Calculated properties

According to r2SCAN, Zr7Pd16TlGa8 in Fm-3m has an E_form of -0.68 eV/atom.

At the r2SCAN+rVV10 level, rhombohedral indium triphosphide in R-3m, no. 166 shows a K0 of 63 GPa.

According to HSE06, monoclinic FeSi23O48 in C2, no. 5 has a calculated electronic band gap of 2.38 eV.

According to the study of adsorption in BEEF-vdW (on RPBE's structures), tetragonal tetratantalum hafnium pentacarbide(001) surface in I4/m, no. 87 (slab: large) has a σ_BEEF-vdW(ΔE_ads(O)) of 0.44 eV.

According to r2SCAN, AlB2-type VB2 in P6/mmm has a G of 256 GPa and a Young modulus of 597 GPa. Experimentally, it has a Young's modulus of 510 GPa.

At the band alignment in G0W0 (on r2SCAN's bands) level, monoclinic Ag2CdGeSe2S2(100) surface in C2, no. 5 shows a G₀W₀ ionisation potential (IP) of 5.97 eV and an electron affinity χ of the lowest-energy surface from G_0W_0 of 4.62 eV.

At the r2SCAN level, tetragonal ordered Cd0.25Zn0.75Te in I-42m, no. 121 shows a magnetic moment of 0.00 μB/atom.

According to LDA, tau-Ti3Co20B6 (compare: mixture) has a V0 (LDA) of 9.26 A^3/atom, a LDA-calculated formation enthalpy ΔHf at 0 K of -0.425 eV/atom and a highest LDA on-site magnetic moment of 0.85 Bohr magnetons.

At the r2SCAN level, triclinic Pt7Sn8OsS8 in P1, no. 1 shows a G of 61 GPa and a Young modulus of 158 GPa.

At the r2SCAN level, orthorhombic NbNiP in Pnma, no. 62 shows an E_form of -0.91 eV/atom.

At the HSE06 level, rhombohedral LuCuO2 in R-3m, no. 166 shows an average volume per atom of 14.7 A^3/atom.

According to r2SCAN+rVV10, orthorhombic Nd3Ir in Pnma, no. 62 has a volumetric mass density of 8.87 g cm⁻³, an energy above the convex hull of competing phases of 2 meV per atom and a density of states at the Fermi level of 0.98 per eV per atom.

At the r2SCAN level, rhombohedral Zr2Ru5Si3 in R-3m, no. 166 shows a magnetic moment of 0.00 μB/atom.

At the the study of adsorption in BEEF-vdW (on RPBE's structures) level, orthorhombic MnGaB(010) surface in Cmmm, no. 65 shows a σ_BEEF-vdW(ΔE_ads(O)) of 0.14 eV, a σ_BEEF-vdW(ΔE_ads(N)) of 0.27 eV and a BEEF-vdW ensemble uncertainty in the adsorption energy difference between N and O of 0.18 eV.

At the r2SCAN level, tetragonal LiSr2Ga7(112) surface in P-4m2, no. 115 shows a H2 adsorption energy ΔE_ads in the molecular state from r2SCAN of -0.09 eV.

According to RPA, on RPBE's structures, half-Heusler ZrRuSb(111) surface (sites: 1) has an adsorption energy ΔE_ads of H at the random-phase approximation (RPA) level of -0.95 eV.

At the r2SCAN level, B27 titanium monosilicide shows an ωp,min over all directions of 2.43 eV, an ωp (maximum over directions) of 2.51 eV, an a-axis plasma energy ħω_p of 2.43 eV, a Drude plasma frequency for E ∥ b of 2.51 eV, a c-axis plasma frequency of 2.46 eV and a root mean square Fermi velocity of 3.81 10⁵ m/s.

At the r2SCAN+rVV10 level, hexagonal dihafnium sulfide in P6_3/mmc, no. 194 shows an average volume per atom of 19.2 A^3/atom.

According to r2SCAN+rVV10, monoclinic BaGaN in C2/m, no. 12 has a G of 30 GPa and a Young modulus of 75 GPa.

According to PBE0, triclinic Ca7Zr8Sb(BO3)16 in P-1, no. 2 (remark: the magnetic order is undecided) has a largest site-resolved magnetic moment of 0.24 Bohr magnetons and a saturation magnetisation μ_0M_s of 0.01 T.

According to r2SCAN+D4, TiTe5 in Cmcm (orbitals: Te Ti) has a Te s contribution to the DOS at the Fermi level of the freestanding layer of 4 %, a Te-p fraction of N(EF) for the isolated layer of 76 %, a Ti s contribution to the DOS at the Fermi level of the freestanding layer of 0.00 % and a proportion of titanium d states in the Fermi-level density of states of the isolated monolayer of 16 %.

At the r2SCAN level, tetragonal HfPd6Ge in P4/mmm, no. 123 shows an E_form of -0.62 eV/atom.

According to RPA, on RPBE's structures, orthorhombic LiDy2Ir2(112) surface in Immm, no. 71 has an E_ads^RPA(CO) of -1.93 eV.

According to r2SCAN, the (101) surface of HfTiRe in Imma has an E_surf of 2.66 J m-2.